Simulation summary

Ru3Ni3GeSi5 (space group P4mm) | optB86b-vdW | cell volume per atom: 12.7 Å³ per atom
La2Rh3Al (space group R-3m) | r²SCAN | cell volume per atom: 19.2 Å³ per atom